Q: What does r²SCAN give for orthorhombic Ca2Pd2As [No. 71]?
A: The incompressibility is 78 GPa.

Q: What does r²SCAN give for rhombohedral AuGaO2 [No. 166]?
A: The incompressibility is 179 GPa.

Q: What does r²SCAN give for tetragonal BaPt2S3 [No. 92]?
A: The incompressibility is 72 GPa.

Task: estimate the r²SCAN result for monoclinic Ni2PdPt2 [No. 12].
Answer: incompressibility 213 GPa

Q: What does r²SCAN give for monoclinic Ti3NiPd3As4 [No. 6]?
A: The incompressibility is 140 GPa.

Task: estimate the r2SCAN+rVV10 result for Bi3AuS5 [C2/m].
Answer: incompressibility 48 GPa

Q: What does r²SCAN give for orthorhombic YIrSi2 [No. 71]?
A: The incompressibility is 148 GPa.

Task: estimate the r2SCAN+U result for LaMo2O6 [P21].
Answer: incompressibility 131 GPa